N12 run on Sn₄SeS₃ in Pm, -1.2% (010) biaxial strain finished: volume = 24.3 Å³ per atom
PET-OMat-S (machine-learned potential) run on Co4Pd5Ni in P2/m finished: volume = 13.3 Å³ per atom